First-principles data

[rev-vdW-DF2] an adlayer of NH2 on Al-terminated Ni2Al3(10-11), 1.21 nm² cell (remark: the surface itself rearranges): WF at 10.8 per nm² = 2.48 eV, layer-averaged Bader charge of the adsorbates at a surface density of 10.8 nm⁻² = -0.86 e, WF at 11.6 per nm² = 2.43 eV, layer-averaged Bader charge of the adsorbates at a surface density of 11.6 nm⁻² = -0.86 e, WF at 13.2 per nm² = 2.63 eV, layer-averaged Bader charge of the adsorbates at a surface density of 13.2 nm⁻² = -0.85 e
[r²SCAN] Ti (P63/mmc), free-standing 1.02 nm diameter [10-10] nanowire, 24 atoms per repeat (remark: this method missed its lab check on elements' work functions; magnetic here, unlike the bulk, perhaps spuriously): workfunction ϕ = 3.45 eV
[RPBE on rescaled r2SCAN geometries] AlSc (Pm-3m), freestanding 0.72 nm (110) film, 3-atomic-layer-thick film (remark: this method missed its lab check on elements' work functions): workfunction ϕ = 3.81 eV
[rev-vdW-DF2//r2SCAN+rVV10] Mo(211) surface carrying 16.5 adsorbed nitrogen atoms per nm², with no termination before adsorption, cell area 0.97 nm² (remark: a rebuilt layer, which a real surface needn't reach; its electronic state is in doubt; r2SCAN+rVV10 missed its lab check on level shifts; r2SCAN+rVV10's magnetism here may be an artefact): vacuum level relative to the Fermi level = 4.94 eV, change in work function from the unmodified surface = 0.58 eV
[PBEsol on rescaled r2SCAN geometries] Al3Ru2 (I4/mmm), freestanding 0.71 nm (001) film, slab of 5 atomic layers cleaved to leave Al 1.26 Å above the underlying Ru plane on each face (remark: this method missed its lab check on elements' work functions): workfunction ϕ = 3.40 eV
[r2SCAN+rVV10] bare ZrN(100) following bromine adsorption, 1.2 × 10¹⁴ cm⁻² Br added, cell area 0.84 nm²: vacuum level relative to the Fermi level = 3.61 eV, change in work function from the unmodified surface = 1.32 eV
[PBEsol on rescaled r2SCAN geometries] MoP (P-6m2), freestanding 1.13 nm (11-20) film, 7 atomic planes, ordered array of 5.6 Cl adatoms per nm² on the upper surface (remark: this method missed its lab check on elements' work functions): work function Φ averaged over both faces = 4.76 eV
[rev-vdW-DF2] adlayer of NH2 on aluminum-terminated ZrAl3(110) with the D0₂₃ structure, A = 1.47 nm² (remark: the surface itself rearranges; at best metastable in rev-vdW-DF2; lies above a mixture of thinner and denser layers in rev-vdW-DF2; may be far too high, as forms that rebuild the surface were set aside): WF at 15.0 per nm² = 2.23 eV, layer-averaged Bader charge of the adsorbates at a surface density of 15.0 nm⁻² = -0.88 e
[rev-vdW-DF2] an adlayer of NH on Al/Cu-terminated η2-CuAl(001) (axes b < c < a), 1.23 nm² cell (remark: the surface itself rearranges): WF at 8.1 per nm² = 3.06 eV, layer-averaged Bader charge of the adsorbates at a surface density of 8.1 nm⁻² = -1.51 e, WF at 9.7 per nm² = 3.02 eV, layer-averaged Bader charge of the adsorbates at a surface density of 9.7 nm⁻² = -1.49 e
[rev-vdW-DF2] adlayer of atomic Ni on Ni/Si-terminated NiSi(010) (axes b < a < c), A = 1.16 nm² (remark: the surface itself rearranges; at best metastable in rev-vdW-DF2; lies above a mixture of thinner and denser layers in rev-vdW-DF2; may be far too high, as forms that rebuild the surface were set aside): WF at 20.8 per nm² = 4.91 eV, layer-averaged Bader charge of the adsorbates at a surface density of 20.8 nm⁻² = -0.15 e
[RPBE on rescaled r2SCAN geometries] HfN (Fm-3m), isolated [111] nanowire with a diameter of 0.43 nm, made, wire stoichiometry Hf5N5, 10 atoms in the 1D unit cell (remark: this method missed its lab check on elements' work functions; counted from a Fermi level inside its gap): workfunction ϕ = 2.98 eV
[r²SCAN] Os (P63/mmc), freestanding 0.65 nm (0001) film, 3 atomic planes, ordered array of 7.7 O adatoms per nm² on the upper surface (remark: this method missed its lab check on elements' work functions): work function Φ averaged over both faces = 5.42 eV